Mo2O5 (Pmmn) by r2SCAN+U -> max. atomic moment 0.40 Bohr magnetons, μ_0M_s 0.00 T, magnetic energy difference ΔE = E_other − EFM (lowest-energy other order) -121 meV per magnetic atom